DFT results

- CuSi in F-43m: RPA@r2SCAN total energy with respect to the Immm structure 681.5 meV per atom
- MoTi3 in I4/mmm: rVV10 (remark: doubtful: it includes the strain energy of another functional's geometry) total energy with respect to the Immm structure 97.35 meV per atom
- Cu4Al3 in R3: HSE06 (remark: doubtful) total energy with respect to the Immm structure 43.12 meV per atom
- AlRbS2 in Ama2: PET-OMat-S+D3(BJ) (machine-learned potential) total energy with respect to the Immm structure 15.12 meV per atom
- AuLi2 in Pnma: SCAN (remark: doubtful: it includes the strain energy of another functional's geometry) total energy with respect to the Immm structure 12.52 meV per atom
- Hg2Pt2Ga in C2/c: vdW-DF2 (remark: doubtful: it includes the strain energy of another functional's geometry) total energy with respect to the Immm structure -11.89 meV per atom
- RuTi3 in Fm-3m: HSE06 (remark: doubtful: it includes the strain energy of another functional's geometry) total energy with respect to the Immm structure 37.70 meV per atom
- AlMoNb2 in P4/mmm: HSE06 (remark: doubtful: it includes the strain energy of another functional's geometry) total energy with respect to the Immm structure -34.72 meV per atom